Computed values

## HCOOH + Cl → HCOO + HCl reaction with all species adsorbed on Ni(111)
r2SCAN+rVV10//rev-vdW-DF2 results
remark: not checked against measurements
reaction energy (each species adsorbed separately): 0.96 eV

## CHCHCHCHCHCH$_2$CHC* → CHCHCHCHCHCHCHC* + H* on the Al-terminated θ-CuAl$_2$(001) surface
optB88-vdW//rev-vdW-DF2 results
remark: not checked against measurements
reaction energy (each species adsorbed separately): 0.12 eV

## reaction Ru(acac)* → Ru(CH3C(O)CC(CH3)O)* + H* on Ru/Si-terminated CsCl-type RuSi(110), acac: acetylacetonate
r2SCAN+rVV10//rev-vdW-DF2 results
remark: this method puts whole depositions too far uphill
reaction energy (each species adsorbed separately): 0.12 eV

## methylated amorphous SiO$_2$ with 2.8 × 10¹⁴ Si-CH$_3$/cm² and 1.4 × 10¹⁴ OH/cm² (SiOCH model), reaction OH* + aniline → NHPh* + H2O, 1.45 nm² cell
rev-vdW-DF2//r2SCAN+rVV10 results
remark: not checked against measurements; one patch of a glass that a learned potential made; the slab may have a lower form
reaction energy (from the separated reactants to the adsorbed products): -0.17 eV
reaction energy (from the separated reactants to the separated products): 0.23 eV
desorption energy of the gaseous product: 0.40 eV

## reaction Mo(Cp)* + O* → Mo* + cyclo[CH(O)CHCHCHCH]* on Mo(110)
optB88-vdW//rev-vdW-DF2 results
remark: this method puts whole depositions too far uphill
reaction energy (each species adsorbed separately): 1.58 eV

## the reaction Ru(Me-amd)2(CO)2* + O* → Ru(CH3NC(CH2)NCH3)(Me-amd)(CO)2* + OH* on Ru(10-11), Me-amd: N,N'-dimethylacetamidinate
rev-vdW-DF2 results
remark: this method puts whole depositions too far uphill
reaction energy (each species adsorbed separately): 0.06 eV

## the reaction CH2CCCHCHCH* → CH2CCCHCHC* + H* on Rh(211)
r2SCAN+rVV10//rev-vdW-DF2 results
remark: not checked against measurements; the slab's lower magnetic state isn't used
reaction energy (each species adsorbed separately): -0.40 eV

## CH$_3$C(CH)O* → CH$_3$CCH* + O* on N/Ti-terminated TiN(100)
r2SCAN+rVV10//rev-vdW-DF2 results
remark: not checked against measurements
reaction energy (each species adsorbed separately): 1.10 eV

## AlF* -> Al* + F* on Al/Rh-terminated RhAl (110)
rev-vdW-DF2 results
remark: this method puts whole depositions too far uphill
reaction energy (each species adsorbed separately): 1.41 eV

## reaction Al(C$_2$H$_5$)$_3$* + IrF$_6$* → Al(C$_2$H$_5$)$_3$F* + IrF$_5$* on the Al/Ir-terminated IrAl(110) surface
optB88-vdW//rev-vdW-DF2 results
remark: this method puts whole depositions too far uphill; a bond is so stretched that an adsorbate may be little more than its pieces; the surface itself rearranges
reaction energy (each species adsorbed separately): -2.55 eV

## elementary step SiCl$_3$OC(CH$_3$)(CHC(CH$_3$)(O))* → SiCl$_2$OC(CH$_3$)(CHC(CH$_3$)(O))* + Cl* over the Co/Si-terminated CoSi(100) slab
optB88-vdW//rev-vdW-DF2 results
remark: not checked against measurements; a lower, chelated state may have been missed
reaction energy (each species adsorbed separately): -1.15 eV

## C$_2$H$_5$ + O → CH$_3$CH + OH reaction with all species adsorbed on Pt(111)
rev-vdW-DF2 results
remark: not checked against measurements
reaction energy (each species adsorbed separately): 0.02 eV